Calculated properties

r2SCAN gives hexagonal HgS (#186) (P63mc starting geometry (form 2)) a crystallographic density Dx of 7.377 g/cm³, a mean distance to the closest neighbouring atom of 2.570 angstrom, a cell parameter a of 4.200 angstrom, a unit-cell parameter c of 13.71 angstrom and a shortest interatomic distance involving Hg of 2.570 angstrom. Experimentally, HgS (cinnabar, P3121) has a density of 8.1 g/cm³.

HSE06@PBE gives rhombohedral ordered SnGe0.5Si0.5O3 (#146) a calculated min. direct gap of 3.951 eV.

PBEsol predicts that hexagonal Rb3Sb (-4.5% uniaxial strain parallel to [1-100]) has a cell parameter a of 6.112 angstrom, a unit-cell parameter c of 11.19 angstrom, a crystallographic density Dx of 3.360 g/cm³, a mean distance to the closest neighbouring atom of 3.623 angstrom, a shortest Rb–neighbor distance in the first coordination shell of 3.529 angstrom and a longest Rb bond length in the first coordination shell of 4.142 angstrom. In experiments on unstrained Rb3Sb (Na3As type, P63/mmc), a = 6.283, c = 11.18 Å. In experiments on unstrained Rb3Sb (cubic), the density is 3.64 g/cm³ (X-ray density).

PBE+U gives monoclinic KCu2NiF7 (#15) a maximum spin magnetic moment on a single atom of 1.840 μ_B.

SevenNet-l3i5 (machine-learned potential) gives hexagonal Zr3S (#182) (remark: doubtful: it relaxed to a cell whose proportions differ from the given one's by over 8%) a cell volume per atom of 22 Å³ per atom.

PBE+U predicts that rhombohedral CuCo3Cr4O12 (#146) has a magnetic moment of 0.8 μ_B/atom.

r2SCAN predicts that tetragonal Fe (#139) has an electronic density of states near the Fermi level (within about 0.4 eV) of 1.105 states/eV per atom and a maximum spin magnetic moment on a single atom of 2.484 μ_B. In experiments on Fe (fcc, Fm-3m), the ordered moment is 0.7 μB (for Fe, metastable fcc phase).

PBE gives monoclinic MgPbGe2N4 (#8) (pressurized to 8 GPa) (remark: doubtful) a hole eff. mass (directional harmonic avg.) of 0.673 mₑ.

r2SCAN gives rhombohedral Li2VNbO6 (#148) a calculated bandgap energy of 1.5 eV.

PET-OMAD-S (machine-learned potential) predicts that tetragonal CoNiAl2 (#123) (+1.2% equibiaxial strain in (100)) has a strain energy per atom of 2.465 meV/atom and a mean in-plane stress (negative in compression) of 2.863 GPa.

PBEsol gives an isolated sheet of TaAsCl (uniaxial strain of +0.8% parallel to the shortest primitive vector) (remark: doubtful: the cells may differ in a second way, such as a distortion that only some of them made, so their differences needn't come from the stated change) a workfunction of 5.0 eV.

SevenNet-0 (machine-learned potential) predicts that Ba3ZrSn2O9 (Cmmm) (-2.25% biaxial strain in the (001) plane, other dimensions held) has a strain energy per atom of 17.40 meV/atom and a mean in-plane stress (negative in compression) of -8.784 GPa.